First-principles data

- WGe₂ in I4/mmm, #139: HSE12s theoretical band gap 0.00 eV